DFT results

With r²SCAN, we obtain for Pt5Cu in Cmmm a lattice constant a of 3.882 Å, a lattice constant b of 11.71 Å, a unit-cell parameter c of 3.883 Å, a ρ_calc of 19.55 g/cc and a mean nearest-neighbor separation of 2.716 Å. With PET-OMAD-S (machine-learned potential), we obtain for Sn2CaS3 in No. 139 an elastic tensor component C44 of 10.30 GPa, a νH of 0.312, an aggregate compressional wave velocity VP of 4.560 km/s, an isotropic aggregate VS of 2.386 km/s and a Debye temperature from elastic constants of 277.8 K. With PET-OMat-S (machine-learned potential), we obtain for SnCu3Rh6Si2 in No. 71 an isotropic aggregate VS of 2.697 km/s and a Debye temperature from elastic constants of 378.5 K. With MACE-MPA-0+D3(BJ) (machine-learned potential), we obtain for RbNaPtH2 in R3m a formation enthalpy of -0.21 eV per atom. Calculations on Hf2B in No. 160 with HSE yield a calculated band gap Eg of 0.00 eV. Calculations on ZnY3 in No. 123 with rMS-RPBEl yield a V/N of 28.6 Å³ per atom. With SCAN+rVV10, we obtain for ZrBi2BaO6 in No. 148 a calculated minimum direct energy gap of 2.856 eV. With r²SCAN, we obtain for ZrCu2Na2O4 in No. 12 a mean first-shell distance at the O site of 2.376 Å. With HSE, we obtain for GaBaBO3F2 in No. 176 (remark: doubtful: it includes the strain energy of another functional's geometry) a formation enthalpy of -2.92 eV per atom. With GGA-PBEsol, we obtain for Ga2Mg in No. 227 a near-Fermi-level density of states (DOS, window half-width ≈ 0.2 eV) of 0.384 states/eV per atom. With r²SCAN, we obtain for AgCu3 in No. 139 a resistivity ρ at 300 K of 2.1 μΩ cm. Calculations on Ag2PdNiO4 in No. 10 with GGA-PBEsol yield a calculated band gap Eg of 0.00 eV.